Simulation summary

Calculations on the amorphous Mg₀.₆Al₀.₄O₁.₀₃N₀.₁₁/GaN heterojunction with r2SCAN meta-GGA (remark: a learned potential made the glass) yield a dielectric layer mass density of 2.864 g/cm3 and an optical dielectric constant of the insulator of 2.886.